{"compound": "PbFCl-type lanthanum fluoride selenide", "space_group": "P4/nmm, No. 129", "method": "PBEsol", "hole mass (harmonic mean over directions) [m_e]": 0.455, "shear modulus (Hill average) [GPa]": 42.46, "Young's modulus (Hill average) [GPa]": 110.2, "elastic constant C11 [GPa]": 145.8, "elastic constant C12 [GPa]": 65.44}
{"compound": "CsLiSnS₂", "space_group": "C2/m, No. 12", "method": "N12", "hole mass (harmonic mean over directions) [m_e]": 1.582}
{"compound": "BaGeF6", "space_group": "R-3", "method": "HSE06", "remark": "doubtful", "hole mass (harmonic mean over directions) [m_e]": 4.392}
{"compound": "K₂Li₂TiS₄", "space_group": "C222, No. 21", "method": "SCAN+rVV10", "hole mass (harmonic mean over directions) [m_e]": 1.050}
{"compound": "TlHCl", "space_group": "I4/mmm, No. 139", "method": "MN15-L", "hole mass (harmonic mean over directions) [m_e]": 1.188}
{"compound": "CsRbK4Te2H2", "space_group": "I4/mmm", "method": "mTASK", "remark": "doubtful", "hole mass (harmonic mean over directions) [m_e]": 1.073}
{"compound": "Al₂BP₃", "space_group": "I4̄m2, No. 119", "method": "AM05", "hole mass (harmonic mean over directions) [m_e]": 0.336}
{"compound": "Li₂CS₃", "space_group": "P2₁/m, No. 11", "method": "r2SCAN+D3(BJ)", "hole mass (harmonic mean over directions) [m_e]": 1.455}
{"compound": "Rb₂TaNbO₆", "space_group": "R3m, No. 160", "method": "PBEsol", "remark": "doubtful", "hole mass (harmonic mean over directions) [m_e]": 1.698}
{"compound": "ScBiO₄", "space_group": "C2/c, No. 15", "method": "r2SCAN", "hole mass (harmonic mean over directions) [m_e]": 3.235}
{"compound": "BaMgAsBr", "space_group": "P4/nmm, No. 129", "method": "vdW-DF2", "hole mass (harmonic mean over directions) [m_e]": 1.100, "shear modulus (Hill average) [GPa]": 12.37, "Young's modulus (Hill average) [GPa]": 32.48, "elastic constant C11 [GPa]": 46.36, "elastic constant C12 [GPa]": 25.80}
{"compound": "AlScIn₂N₄", "space_group": "C2/m, No. 12", "method": "SOGGA", "hole mass (harmonic mean over directions) [m_e]": 0.467}